First-principles data

Q: What does PBEsol give for ordered Mg<sub>0.2</sub>Cd<sub>0.2</sub>Zn<sub>0.6</sub>S (11-20) (R3m) (3.9 Å thick)?
A: The average nearest-neighbor distance ⟨d<sub>NN</sub>⟩ is 2.278 Å, the vertical distance between the film's topmost and bottommost nuclei is 2.671 Å and the shortest interatomic distance is 2.235 Å.

Q: What does PBE+D3(BJ) give for a sheet of Bi<sub>3</sub>SbSe<sub>3</sub>Te<sub>3</sub> (Pm) (2 monolayers)?
A: The average nearest-neighbor distance ⟨d<sub>NN</sub>⟩ is 2.933 Å, the thickness excluding van der Waals radii is 17.32 Å and the mean interlayer d-spacing is 9.837 Å.

Q: What does PBE give for delta′-Ti<sub>2</sub>N (110) (I4<sub>1</sub>/amd) (4.4 Å thick)?
A: The average nearest-neighbor distance ⟨d<sub>NN</sub>⟩ is 1.972 Å, the vertical distance between the film's topmost and bottommost nuclei is 2.869 Å and the shortest interatomic distance is 1.931 Å.

Task: estimate the PBE result for the (11-20) surface of Al2NP (P3m1) (5.2 Å film).
Answer: average nearest-neighbor distance ⟨d<sub>NN</sub>⟩ 1.974 Å, vertical distance between the film's topmost and bottommost nuclei 4.351 Å and shortest interatomic distance 1.813 Å

Q: What does rev-vdW-DF2 give for a sheet of CoCrS<sub>2</sub>Br<sub>2</sub> (Pmm2) (2 monolayers)?
A: The average nearest-neighbor distance ⟨d<sub>NN</sub>⟩ is 2.347 Å, the thickness excluding van der Waals radii is 13.50 Å and the mean interlayer d-spacing is 7.971 Å.

Q: What does PBE give for Ti<sub>4</sub>O<sub>5</sub> (100) (I4/m) (6.6 Å thick)?
A: The average nearest-neighbor distance ⟨d<sub>NN</sub>⟩ is 1.981 Å, the vertical distance between the film's topmost and bottommost nuclei is 5.915 Å and the shortest interatomic distance is 1.900 Å.

Task: estimate the PBE+D3(BJ) result for a sheet of Sn2PtS4Se2 (C2/m) (2 layers).
Answer: average nearest-neighbor distance ⟨d<sub>NN</sub>⟩ 2.493 Å, thickness excluding van der Waals radii 8.725 Å and mean interlayer d-spacing 5.656 Å

Q: What does PBE give for the (11-20) surface of AgBiAsI (R3m) (12.5 Å film) (remark: doubtful: the cells may differ in a second way, such as a distortion that only some of them made, so their differences needn't come from the stated change)?
A: The average nearest-neighbor distance ⟨d<sub>NN</sub>⟩ is 2.717 Å, the vertical distance between the film's topmost and bottommost nuclei is 13.49 Å and the shortest interatomic distance is 2.504 Å.

Q: What does PBEsol give for the (110) surface of zinc-blende CdS (F-43m) (18.5 Å film)?
A: The average nearest-neighbor distance ⟨d<sub>NN</sub>⟩ is 2.494 Å, the vertical distance between the film's topmost and bottommost nuclei is 16.79 Å and the shortest interatomic distance is 2.446 Å.

Task: estimate the PBEsol result for SrCaPBr (110) (P4/mmm) (12.3 Å thick).
Answer: average nearest-neighbor distance ⟨d<sub>NN</sub>⟩ 2.925 Å, vertical distance between the film's topmost and bottommost nuclei 9.368 Å and shortest interatomic distance 2.924 Å

Task: estimate the PBE+D3(BJ) result for a sheet of TiPI (P3m1) (layer count 1).
Answer: average nearest-neighbor distance ⟨d<sub>NN</sub>⟩ 2.566 Å, thickness excluding van der Waals radii 3.096 Å and a 3.673 Å

Q: What does PBEsol give for the (110) surface of Mn2CoNi (P4/mmm) (8.1 Å film)?
A: The average nearest-neighbor distance ⟨d<sub>NN</sub>⟩ is 2.389 Å, the vertical distance between the film's topmost and bottommost nuclei is 6.111 Å and the shortest interatomic distance is 2.313 Å.

Q: What does PBE give for a (100) film of SiO<sub>2</sub> (around 8 angstroms thick, outermost oxygen swapped out for selenium)?
A: The average nearest-neighbor distance ⟨d<sub>NN</sub>⟩ is 1.881 Å, the thickness excluding van der Waals radii is 9.767 Å and the nearest-neighbour separation between a substitutional atom and the host film is 2.387 Å.

Task: estimate the PBEsol result for a (001) film of CoPt (~9 Å slab cut parallel to {10-10} of the hexagonal parent structure, with Rh occupying the outermost Pt sites).
Answer: average nearest-neighbor distance ⟨d<sub>NN</sub>⟩ 2.527 Å, thickness excluding van der Waals radii 7.250 Å and nearest-neighbour separation between a substitutional atom and the host film 2.477 Å

Q: What does PBE give for NaHg<sub>2</sub> (10-10) (P6/mmm) (13.5 Å thick)?
A: The average nearest-neighbor distance ⟨d<sub>NN</sub>⟩ is 3.150 Å, the vertical distance between the film's topmost and bottommost nuclei is 12.44 Å and the shortest interatomic distance is 3.009 Å.

Q: What does PBE give for the (001) surface of B20 CoSi (P213) (4.4 Å film)?
A: The average nearest-neighbor distance ⟨d<sub>NN</sub>⟩ is 2.289 Å, the vertical distance between the film's topmost and bottommost nuclei is 2.842 Å and the shortest interatomic distance is 2.278 Å.

Q: What does PBEsol give for Si<sub>2</sub>CGe (11-20) (R3m) (10.0 Å thick)?
A: The average nearest-neighbor distance ⟨d<sub>NN</sub>⟩ is 2.020 Å, the vertical distance between the film's topmost and bottommost nuclei is 10.21 Å and the shortest interatomic distance is 1.834 Å.

Task: estimate the PBEsol result for the (100) surface of LiAg3 (I4/mmm) (4.0 Å film).
Answer: average nearest-neighbor distance ⟨d<sub>NN</sub>⟩ 2.743 Å, vertical distance between the film's topmost and bottommost nuclei 2.341 Å and shortest interatomic distance 2.724 Å

Q: What does PBE give for the (100) surface of Mg5CdO6 (C2/m) (4.6 Å film)?
A: The average nearest-neighbor distance ⟨d<sub>NN</sub>⟩ is 2.035 Å, the vertical distance between the film's topmost and bottommost nuclei is 3.343 Å and the shortest interatomic distance is 2.006 Å.

Task: estimate the PBE+D3(BJ) result for a sheet of NbW2S4Se2 (Cm) (2 layers).
Answer: average nearest-neighbor distance ⟨d<sub>NN</sub>⟩ 2.443 Å, thickness excluding van der Waals radii 9.347 Å and mean interlayer d-spacing 6.038 Å

Task: estimate the PBE result for Na<sub>2</sub>MgPb (10-10) (P6<sub>3</sub>/mmc) (13.4 Å thick).
Answer: average nearest-neighbor distance ⟨d<sub>NN</sub>⟩ 3.108 Å, vertical distance between the film's topmost and bottommost nuclei 12.06 Å and shortest interatomic distance 2.916 Å

Task: estimate the PBE result for TiCo<sub>6</sub>Ge<sub>6</sub> (10-11) (P6/mmm) (7.6 Å thick).
Answer: average nearest-neighbor distance ⟨d<sub>NN</sub>⟩ 2.399 Å, vertical distance between the film's topmost and bottommost nuclei 6.383 Å and shortest interatomic distance 2.284 Å

Q: What does PBE+D3(BJ) give for an ultrathin sheet of Sb2SSeTe (R3m) (2 ML)?
A: The average nearest-neighbor distance ⟨d<sub>NN</sub>⟩ is 2.826 Å, the thickness excluding van der Waals radii is 16.49 Å and the mean interlayer d-spacing is 9.450 Å.

Task: estimate the PBE result for Ga<sub>2</sub>AlP<sub>3</sub> (100) (Imm2) (11.7 Å thick).
Answer: average nearest-neighbor distance ⟨d<sub>NN</sub>⟩ 2.361 Å, vertical distance between the film's topmost and bottommost nuclei 10.14 Å and shortest interatomic distance 2.339 Å